Calculated properties

[r²SCAN+rVV10] bare TiN(100), reaction hexyne → C6H9* + H* (by C-H scission, on the surface's metal atoms; hexyne = 3-hexyne), 1.16 nm² cell: net Bader charge of the reacting Ti atom at the TS = 1.87 e, net Bader charge of the reacting C atom at the TS = 0.09 e, net Bader charge of the reacting H atom at the TS = -0.33 e